DFT results

benzene adsorbed on dried amorphous SiO2, with strained, exposed Si and 1.4 free OH per nm², adsorbed without dissociation, 0.69/nm² | r2SCAN+rVV10 (remark: this method missed its lab check; one small patch, and a learned potential made the glass; the surface is metastable, as it has a lower form) | E$_{slab}$+ads − E$_{slab}$ − E$_{ads}$,free -0.68 eV
CoAl (cobalt aluminide) in #221, suspended (110)-oriented film, 0.8 nm in thickness,, 4-atomic-layer slab, ordered H adsorption on the top side at a coverage of 8.9 × 10¹⁴ atoms/cm², conduction along [001] at 300 K | r2SCAN on rescaled PBEsol geometries (remark: not checked against measurements) | ballistic electrical conductance per unit transverse length 7.95 G₀/nm | G$_{ballistic}$/A 0.772 ×10¹⁵ S/m² | ballistic G/A as a fraction of the bulk value 1.85 | conductivity normalised by its bulk value at the same constant τ 1.38 | ballistic conductance normalized to the clean-film value in the same crystallographic direction 0.877
gas-phase reaction SeMe(iBu) → SeMe + iBu | ωB97M-V//PBE0-D3(BJ) | bond strength as the dissociation enthalpy at T = 298 K 255.4 kJ/mol | reaction free energy at 298 K and 1 bar 203 kJ/mol | reaction free energy at 500 K and 1 bar 166 kJ/mol | reaction free energy at 700 K and 1 bar 129 kJ/mol
monoclinic zirconia in #14, oxygen–germanium defect pair (O$_{i}$–Ge$_{Zr}$), charge -2, on the O site with 3 Zr at 2.05 to 2.16 Å, atom: Ge with 4 O at 1.80 to 1.84 Å, part of the defect | DFT (r2SCAN) | ground-state Bader charge of Ge 2.45 e
process H$_{3}$PO$_{4}$ + Ge(OH)$_{3}$(OGeF$_{3}$) → P(O)(OH)$_{2}$(OGeF$_{3}$) + Ge(OH)$_{4}$ in the aqueous phase, 1 M in pure H2O, no dissociation, no explicit solvent waters | DLPNO-CCSD(T)/CBS//B3LYP-D4 plus ωB97M-V/SMD solvation (remark: checked against only a few measurements) | Gibbs free energy of reaction at 25 °C 15.6 kJ/mol
one Pt atom on free-standing monolayer h-BN with a four-atom hole (one N and its three neighbours) whose 6 rim atoms each carry one H | RPBE on r2SCAN+rVV10 geometries (remark: not checked against measurements) | ΔE‡ for passage through the sheet, relative to the landing site 1.20 eV
gas-phase ion-pair formation e⁻ + LaCl2(NMe2) → LaCl(NMe2)⁺ + Cl⁻ + e⁻ | B2GP-PLYP-D3(BJ)//ωB97X-D3(BJ) (remark: not checked against measurements) | minimum energy thermochemically required for the reaction at 0 K 7.00 eV
aqueous conversion of [Cu(CH5N)(H2O)5]²⁺ (octahedral, doublet, ligand bound by 1 amine N) to [Cu(CH5N)(H2O)4]²⁺ (square pyramidal, doublet, ligand bound by 1 amine N), balanced by liquid water; ligand, in any protonation state: methylamine | r2SCAN-D4/SMD//B3LYP-D4 with no outer waters (remark: not checked against measurements) | standard-state Gibbs free energy change (25 °C) 5.0 kJ/mol
reaction MoH2(EtCp)2* + O* → MoH2(cyclo[C(CHCH3)CHCHCHCH])(EtCp)* + OH* on Mo(110) | RPBE//rev-vdW-DF2 (remark: this method puts whole depositions too far uphill) | reaction energy at infinite separation of the adsorbed species 0.84 eV
gaseous GaHI, name: hydridoiodogallium | binary-encounter-Bethe (BEB) theory on Hartree-Fock orbitals with an ωB97M-V threshold (remark: not checked against measurements) | Maxwellian EII rate coefficient at kT_e = 2 eV 6.1e-16 m³/s | Maxwellian EII rate coefficient at kT_e = 3 eV 4e-15 m³/s | Maxwellian EII rate coefficient at kT_e = 5 eV 2.1e-14 m³/s | Maxwellian EII rate coefficient at kT_e = 10 eV 8.5e-14 m³/s
HfF4(100) with one added HfF4 unit, reaction Hf* + 4 F* + 4 Hhfac(g) → Hf(hfac)4(g) + 4 HF(g) at the added Hf atom (originally bonded to 6 F), 1.52 nm² cell | ωB97M-V//r2SCAN+rVV10 (remark: r2SCAN+rVV10 missed its lab check on which materials etch) | overall reaction energy per atom removed 1.19 eV
wurtzite Al0.67Sc0.33N with Ca on 4.17% of the cation sites and O on 4.17% of the anion sites, stress-free, one quasi-random Al30Sc16Ca2N46O2 cell, lowest unconstrained path found for polarization reversal in 48 formula units | DFT (r2SCAN) (remark: not checked against measurements) | energy barrier to polarisation reversal, ΔE$_{b}$ 63.3 meV per formula unit
2×1-reconstructed clean Ge(001), reaction BH3(g) → BH2* + H* (dissociative adsorption; BH2 goes to the Ge atom and H to the Ga atom) at the two atoms of one dimer (bare Ge and bare Ga), surface supercell of 2.56 nm² | RPBE//r2SCAN+rVV10 (remark: r2SCAN+rVV10 missed its lab check on barriers) | surface reaction barrier from the adsorbed reactant, E$_{act}$ 0.70 eV | transition-state energy relative to the separated reactants -0.30 eV | reverse barrier height E$_{b}$,rev 0.15 eV
wurtzite gallium nitride, nitrogen on the gallium site (N$_{Ga}$), net magnetization 0 μB (q = 0), 1 μB (q = -1), metastable geometry for q = 0 | DD-r2SCAN (remark: from an extrapolated curve; such barriers missed their lab check, and real ones can be far lower) | classical hole capture barrier at charge -1 from the configuration coordinate diagram 0.62 eV
hexafluoroacetylacetone (enol) adsorbed on bare Rh(111), coverage 1.01 per nm², intact | rev-vdW-DF2 | shortest bond from adsorbate C to surface Rh 2.10 angstrom
rearranged WH$_{2}$F$_{4}$⁺ → WH$_{2}$F$_{3}$ + F⁺ (gas phase) | ωB97M-V//ωB97X-D3(BJ) (remark: not checked against measurements) | dissociation energy at 0 K 13.46 eV
reaction of adsorbed Ru(OH) with adsorbed H to give adsorbed Ru and adsorbed H$_{2}$O on the (0001) surface of ruthenium | rev-vdW-DF2 (remark: the saddle is only one stage's, and another may be higher; DFT didn't follow the whole path) | Ru-O bond length in the transition state (breaking bond) 2.62 angstrom | O-H bond length in the transition state (forming bond) 0.98 angstrom | rigid-slab imaginary frequency at the first-order saddle point, given as a positive number 153 cm^-1 | q$_{Bader}$(ads) at the TS 0.05 e | change in forward activation energy on including zero-point energy 0.12 eV
amorphous HfO2 with 6.7 OH per nm², reaction C6H15OSi* + H* → C6H16OSi at a full inhibitor layer of butyl(dimethylamino)dimethylsilane (bound by SiMe2(nBu)(NMe2) + H* → SiC6H15* + C2H7N; 2.5 per nm²), 1.19 nm² cell | transition-state theory on ωB97M-V//r2SCAN+rVV10 (remark: r2SCAN+rVV10 missed its lab check on layers' densities and losses; crowded by its periodic images; one patch of a glass that a learned potential made; other bonds change too; the loss may only thin the layer) | log10 of the site-normalised net rate (s⁻¹) at 150 °C, parallel reactions not considered -0.5 | log10 of the site-normalised net rate (s⁻¹) at 250 °C, parallel reactions not considered 3.6 | log10 of the site-normalised net rate (s⁻¹) at 350 °C, parallel reactions not considered 6.3 | log10 of the site-normalised net rate (s⁻¹) at 450 °C, parallel reactions not considered 8.3
bare Cu(111) slab, reaction MoCl5 → MoCl4* + Cl* at a full inhibitor layer of butylphosphonic acid (bound by BuPO3H2 → PC4H10O3* + ½ H2; 5.4 per nm²), cell footprint 1.48 nm², gas pressure set to 10 Pa | transition-state theory on rev-vdW-DF2//r2SCAN+rVV10 (remark: not checked against measurements; a higher saddle may lie on the way; a lower path may exist; from a constrained structure, not a true saddle; the adsorbed precursor is ionized, so this holds only at about one per cell; the inhibitors move aside, over an unknown barrier; the product can fall back, so it assumes a further step that takes 1 s; the top may be a constrained point on the way into the layer; with estimated vibrations) | log10 of the site-normalised net rate (s⁻¹) at 250 °C, parallel reactions not considered -29.8 | log10 of the site-normalised net rate (s⁻¹) at 400 °C, parallel reactions not considered -26.2 | log10 of the site-normalised net rate (s⁻¹) at 550 °C, parallel reactions not considered -23.8
Ni_5 on single-layer MoS$_{2}$, best structure from the search, no reaction with the substrate | DFT (PBEsol) (remark: the same calculation in r2SCAN+rVV10 missed its lab check) | per-atom dissociation energy of the supported cluster into isolated adatoms 0.14 eV | dissociation energy for loss of one atom as an isolated adatom 0.24 eV | formation energy per atom with respect to bulk metal 1.28 eV | binding energy per atom relative to free atoms (positive = bound) 4.18 eV | energy required to break up into separate 3- and 2-atom clusters on the surface 0.31 eV
alpha-alumina, vacancy–fluorine defect pair (Va$_{O}$–F$_{O}$), charge -1, atom: Al with 3 O at 1.96 to 2.12 Å and 1 Al at 2.46 Å, 1.2 Å from the defect | PBEsol ΔSCF on r2SCAN geometries (remark: such values missed their lab check, which had only other elements) | Al 2p core-level shift relative to the perfect crystal -2.44 eV
interstitial H near the interface of SiO$_{2}$ on the polar faces of 4H-SiC, 4.6 Å into the 4H-SiC from interface 1, the Si face, (0001), of 4H-SiC against SiO2, bonded to 1 C + 1 Si at charge +1, bonded to 3 Si at charge -1 | hybrid DFT (HSE06) (remark: one site in one model; its depth differs with its charge; this method missed its lab check) | U_eff (q = 0) -1.10 eV
N_O substitution in the TaN(001)/amorphous SiO$_{2}$/TaN(001) sandwich containing 4.0 extra O per nm², d = 2.3 Å from the electrode's outermost plane, interface 1, 1 Si + 1 Ta coordination, 8.0×10¹³ cm^-2 | hybrid DFT (HSE06) (remark: one site in one model) | Bader electron transfer from the defect to the electrode -0.23 | net atomic charge of N from Bader analysis -1.69 e
reaction Ta(N(CH3)2)5(NH)* → Ta(N(CH3)2)5* + NH* on N-terminated ε-TaN(10-11) | rev-vdW-DF2 (remark: this method puts whole depositions too far uphill) | reaction energy at infinite separation of the adsorbed species -0.66 eV
6-atom magnesium cluster on the (110) surface of tungsten, no reaction with the surface | RPBE (remark: the same calculation in r2SCAN+rVV10 missed its lab check; a larger cell may hold a lower, longer shape) | energy of the heaped or upright form less the flat-lying form 1.25 eV
Al(111)/Pca2_1-HfO$_{2}$(111)/Al(111) junction in short circuit, 6 cation planes thick, fcc Al strained to fit the film, abrupt single-domain model, polarization counted from cubic fluorite, at the interface that the polarization points away from | r2SCAN+rVV10 (remark: not checked against measurements) | interfacial separation (outermost film cations to first electrode plane) 3.13 angstrom | buckling Δz of the first electrode plane 0.69 angstrom | Bader charge per unit area of the electrode half nearer the interface 2.85 e/nm² | mean Bader charge q$_{Bader}$ of the film's outermost O -1.44 e | signed distance from the film's outermost cation plane to its outermost oxygen atom (outward positive) 1.15 angstrom
O-site vacancy in amorphous quaternary In–Ga–Zn–O, In:Ga:Zn = 1:4:1, structure 3, 174 atoms per cell, E$_{F}$ = E$_{C}$, μ = ½E(O$_{2}$) | HSE06 (relaxed in HSE06) (remark: a learned potential made the glass; not checked against measurements) | ΔE$_{f}$(min) + ΔE$_{m}$(long-range) for charge state +2 4.46 eV
a-InGaO (In:Ga = 1:5), metal with a share of the trapped electrons at an O vacancy holding one H (charge -1; with two electrons trapped on metals) | DFT (r2SCAN) (remark: such values missed their lab check; a learned potential made the glass; some sites include a lasting rearrangement of the glass; most sites are probably less stable than at charge +1) | site-averaged magnitude of the ⁷¹Ga NMR quadrupolar coupling C_Q (7 such Ga sites) 18.5 MHz | minimum absolute ⁷¹Ga quadrupolar coupling constant C_Q among 7 sites where that atom is Ga 6.2 MHz | largest magnitude of the ⁷¹Ga quadrupole coupling constant C_Q over 7 sites where the metal is Ga 25.0 MHz | 1σ spread of the ⁷¹Ga NQCC (C_Q, absolute value) across 7 Ga-occupied sites 6.4 MHz
w-Al$_{0.67}$Sc$_{0.33}$N(0001) capacitor (Pt(111) electrodes, shorted, V = 0), 8 cation planes thick, ordered alloy with zigzag chains of the rarer cation, fcc Pt strained to fit the film, abrupt single-domain model, with 1/3 N removed for each outermost cation at its top interface, polarized toward the top interface | RPBE on r2SCAN+rVV10 geometries (remark: not checked against measurements; includes any change in the interface's reconstruction) | energy change from the stoichiometric interface (relative to N2 at 0 K, uncorrected) 1.68 eV per N removed
a shorted capacitor of tetragonal (P4mm) BaTiO3 (001) between RuO2-ended SrRuO3(001) electrodes, 17 cation planes thick, ending in BaO, cubic perovskite SrRuO3 strained to fit the film, abrupt single-domain model, with Ca in place of all the outermost cations at its top interface, polarized away from the top interface, at the interface that the polarization points toward | r2SCAN+rVV10 (remark: not checked against measurements) | interfacial separation (outermost film cations to first electrode plane) 1.97 angstrom | buckling Δz of the first electrode plane 0.03 angstrom | Bader charge per unit area of the electrode half nearer the interface -1.83 e/nm² | mean Bader charge q$_{Bader}$ of the film's outermost O -1.19 e | signed distance from the film's outermost cation plane to its outermost oxygen atom (outward positive) -0.10 angstrom
ZB indium phosphide, tungsten substitutional on indium (W$_{In}$), defect conc. 1E20/cm3, q = +1, 2 unpaired e⁻, excl. free-carrier scattering | r2SCAN + T-matrix and Boltzmann transport (remark: this method missed its lab check on dopants that give free carriers; leaves out scattering by the defect's spin or reorientation) | κ$_{L}$ (300 K, defect mass perturbation only) 33.6 W m-1 K-1
β-Si$_{3}$N$_{4}$(0001) with 6.0 F and 6.0 NH per nm² and adsorbed Cl$_{2}$, adsorbed without dissociation, 0.67/nm² | r2SCAN+rVV10 | energy cost of deforming the surface to its adsorbed geometry 0.01 eV | deformation energy of the adsorbate 0.00 eV | interaction energy between the distorted adsorbate and distorted surface -0.35 eV | dispersion component of the adsorption energy from the nonlocal correlation functional -0.18 eV | zero-point energy change upon adsorption (ΔZPE) 0.02 eV | highest harmonic ν̃ of the adsorbate 547 cm^-1